Calculated properties

## tetragonal CuMnO2 (space group P4_2/mmc, #131)
HSE results
Heyd–Scuseria–Ernzerhof (HSE06) energy gap Eg: 1.47 eV

## tetragonal Cs2NiF5 (space group P4/mmm, #123)
HSE results
Heyd–Scuseria–Ernzerhof (HSE06) energy gap Eg: 3.68 eV

## monoclinic AgMn2O4 (space group P2/m, #10)
HSE results
Heyd–Scuseria–Ernzerhof (HSE06) energy gap Eg: 1.67 eV

## orthorhombic KNaCoN (space group Pmmm, #47)
HSE results
Heyd–Scuseria–Ernzerhof (HSE06) energy gap Eg: 1.39 eV

## rhombohedral As4Te3 (space group R-3m, #166)
HSE results
Heyd–Scuseria–Ernzerhof (HSE06) energy gap Eg: 0.00 eV

## monoclinic K2AgCuF6 (space group P2_1/c, #14)
HSE results
Heyd–Scuseria–Ernzerhof (HSE06) energy gap Eg: 1.18 eV

## tetragonal CsCu2F6 (space group I4_1/amd, #141)
HSE results
Heyd–Scuseria–Ernzerhof (HSE06) energy gap Eg: 0.00 eV

## tetragonal VMoNF5 (space group P4cc, #103)
HSE results
Heyd–Scuseria–Ernzerhof (HSE06) energy gap Eg: 2.32 eV